Q: What does AM05 give for a (0 1 0) slab of Na3Sr2CaSb2Bi (space group Amm2) (7.0 Å slab)?
A: The electron affinity χ is 1.79 eV.